According to SevenNet-l3i5 (machine-learned potential), PdNi [P3m1] has an elastic stiffness constant C11 of 257.2 GPa, an elastic stiffness constant C12 of 132.8 GPa, an elastic stiffness constant C13 of 51.93 GPa, an elastic stiffness constant C33 of 140.6 GPa and an elastic stiffness constant C44 of -46.38 GPa. At the DFT-HSE06 level, a (110) slab of lead hexafluorozirconate (~9 Å thick, outermost F replaced by Br) shows a valence band maximum below the vacuum level of 7.9 eV. According to DFT-r2SCAN, a neutral Sc interstitial in Sc2Se [P-3m1] (27-atom cell) (remark: doubtful: a label or description may not fit the structure that was computed) has a maximum change in position of a host atom of 2.534 Å. At the PBEsol+DMFT level, a neutral Co vacancy (V_Co) in Co2In3 [P-3m1, No. 164] (simulation box of 30 atoms) shows a max. long-lived d moment (PM state) of 0.518 μB and a maximum equal-time d-shell moment of 1.466 μB. According to DFT-PBEsol, Cu2GaBS4 [Ama2, No. 40] has an E_f of -0.5 eV per atom. At the DFT-r2SCAN level, a (11-20) slab of TaWMo2P4 [P3m1, No. 156] (6.4 Å thin film) shows an average distance from each atom to its closest neighbor of 2.407 Å, a height difference between the highest and lowest nuclei in the film of 5.244 Å and a minimum distance between any two atoms of 2.351 Å. According to HISS, a S dopant on an O site (S_O) in SrLa2O4 [Fd-3m, No. 227] (1 of 16 replaced) has a theoretical largest energy gap near the Fermi level of 5.085 eV and a theoretical energy separation between the highest filled and lowest empty states of 5.085 eV. At the DFT-r2SCAN level, Tl5F3Br2 [C2/m, No. 12] shows a transverse sound velocity vt of the polycrystalline aggregate of 0.685 km/s and a ΘD (elastic) of 75.08 K. At the r2SCAN-L level, a Ga dopant on an Al site (Ga_Al) in CrPt2Al [P4/mmm, No. 123] (x_Ga = 25%) shows a density of states within about 0.4 eV of the Fermi energy of 0.527 states/eV per atom, a DOS spin polarization near EF of 36.36 %, a net spin magnetic moment per cell of 14.98 μB and a highest spin magnetic moment among all atomic sites of 3.340 μB. At the DFT-PBEsol level, a (1 0 0) slab of LaPdGeP [P4/nmm, No. 129] (10.4 Å thin film) shows an electron work function of 3.8 eV. According to r2SCAN+rVV10, Si substituting for Te in Sb2Se2Te [R3m] (1 in 7) has a substitution energy of 2.0 eV. At the DFT-PBEsol level, Pd3Pt5Si2Ge6 [Pm, No. 6] shows a density of states within about 0.4 eV of the Fermi energy of 0.279 states/eV per atom. At the r2SCAN+D4 level, a (1 1 0) slab of AuAlS2 [P2/c, No. 13] (9.4 Å thin film) shows a surface energy per unit area of 0.8 J m⁻². According to MACE-MPA-0+D3(BJ) (machine-learned potential), RbCdInIBr5 [P1, No. 1] has a volume per atom of 37 Å3/atom. At the DFT-r2SCAN level, YGe2TaO8 [I-4m2] shows an E_f of -2.6 eV per atom. According to DFT (LDA), the (110) surface of BaScAuTe3 [Cmcm] (12.5 Å film) (remark: doubtful: the cells may differ in a second way, such as a distortion that only some of them made, so their differences needn't come from the stated change) has a valence band maximum below the vacuum level of 5.0 eV. According to DFT-HSE06, a neutral O vacancy (V_O) in SrPtPoO6 [P312, No. 149] (simulation box of 27 atoms) (remark: doubtful: the cell isn't fully relaxed) has a theoretical largest energy gap near the Fermi level of 1.663 eV and a theoretical energy separation between the highest filled and lowest empty states of 1.663 eV. At the r2SCAN+rVV10 level, a Cu dopant on a Pt site (Cu_Pt) in fluorite-type PtSn2 [Fm-3m, No. 225] (x_Cu = 12.5%) shows a density of states within about 0.4 eV of the Fermi energy of 0.328 states/eV per atom. According to DFT-r2SCAN, gold(III) phosphate [C2/c, No. 15] has an electron effective mass m* of 6.98 mₑ. At the DFT-r2SCAN level, Ga substituting for Ge (4-fold site) in Ca2CuZn4Ge3 [C222] (1 in 9) shows a density of states within about 0.4 eV of the Fermi energy of 0.268 states/eV per atom. At the vdW-DF-C09 level, Pt2ZnGa2 [P4/mbm, No. 127] shows a theoretical electronic band gap of 0.0 eV. According to HSE06+D3(BJ), an atomically thin sheet of NbMoS2Se2 [Cm, No. 8] (2 ML) has a theoretical electronic band gap of 0.0 eV. According to mTASK, a Si dopant on an As site (Si_As) in NaAg2AsO4 [I-42m, No. 121] (1 of 4 replaced) has a theoretical largest energy gap near the Fermi level of 1.846 eV and a theoretical energy separation between the highest filled and lowest empty states of 0.101 eV. At the DFT-r2SCAN level, NiAs-type magnesium selenide shows a volume per atom of 21 Å3/atom. According to PET-OMat-S (machine-learned potential), GdPd2Si3 [P6/mmm, No. 191] has an elastic stiffness constant C44 of 27.70 GPa, a maximum zone-centre phonon frequency ω_max of the modelled cell of 369.9 1/cm, a Poisson's ratio (Hill) of 0.342, an aggregate compressional wave velocity VP of 4.735 km/s, a transverse sound velocity vt of the polycrystalline aggregate of 2.320 km/s and a ΘD (elastic) of 303.2 K. According to DFT-HSE06, an Al dopant on a B site (Al_B) in V5BGe3 [P63/mcm, No. 193] (1 of 4 replaced) has a substitution energy of 2.2 eV. According to r2SCAN+rVV10, a P dopant on a S site (P_S) (site 2 of 2) in a sheet of NiCuS4 (1 of 24 replaced) has an electron work function of 5.1 eV. According to DFT (LDA), a Pb dopant on a Hf site (Pb_Hf) in hafnium germanate [C2/c, No. 15] (1 of 4 replaced) (remark: doubtful: it includes the strain energy of another functional's geometry) has a substitution energy of 9.3 eV. According to DFT-HSE06, a (11-20) slab of In3Ga2P2Sb3 [R3m, No. 160] (8.6 Å thin film) has a theoretical minimum direct band gap of 1.510 eV. According to DFT-r2SCAN, KLaSiSe4 [P21, No. 4] has a unit cell dimension a of 6.875 Å, a lattice parameter b of 7.045 Å and a c lattice constant of 9.041 Å. At the DFT-HSE06 level, a (0 0 1) slab of PdSnS [P213, No. 198] (12.2 Å thin film) shows a theoretical electronic band gap of 0.6 eV. According to DFT-PBEsol, a neutral Te vacancy (next to 3 Hg and 1 Zn) in HgZnSeTe [Pm] (24-atom cell, from the pure elements) has a formation enthalpy of 1.4 eV.